Crystal, Space group, Case, Functional, Remark, Result
R-phase bismuth ferrite, -, ε_biax = -4.5% in the (0001) plane, PET-OMat-S (machine-learned potential), not the ground state, ΔE vs. the undeformed cell 50.40 meV per atom; average in-plane stress (tensile positive) -14.40 GPa
magnesium germanium nitride, P3m1, "uniaxial strain ∥ [0001]: +3%, transverse dimensions constant", GGA-PBEsol, -, "ΔE vs. the undeformed cell 8.815 meV per atom; uniaxial stress (+ tensile, − compressive) 7.791 GPa"
Ta3NbO10, Amm2, +1.6% biaxial strain in the (001) plane, GGA-PBEsol, -, ΔE vs. the undeformed cell 4.136 meV per atom; average in-plane stress (tensile positive) 2.605 GPa
Mg₂O₃Zn, P3̄m1, uniaxially strained by -2.4% along [0001], rigid-ion Morse (force field), -, "ΔE vs. the undeformed cell 4.608 meV per atom; uniaxial stress (+ tensile, − compressive) -6.466 GPa"
GeSn, Pmm2, uniaxially strained by -3% along [010], SevenNet-l3i5 (machine-learned potential), -, "ΔE vs. the undeformed cell 3.678 meV per atom; uniaxial stress (+ tensile, − compressive) -1.358 GPa"
AgF₄Li, P2₁/c, uniaxially strained by +1.5% along [100], r²SCAN, -, "ΔE vs. the undeformed cell 0.545 meV per atom; uniaxial stress (+ tensile, − compressive) 0.827 GPa"
HZO, Pc, ε_biax = -0.8% in the (001) plane, GGA-PBEsol, -, ΔE vs. the undeformed cell 1.816 meV per atom; average in-plane stress (tensile positive) -3.301 GPa
MoSe₄W, -, "atomically thin sheet, in-plane uniaxial ε = +0.75%, ⊥ shortest lattice translation", Stillinger-Weber (force field), -, "ΔE vs. the undeformed cell 0.622 meV per atom; σ2D (uniaxial, tensile positive) 0.848 N/m"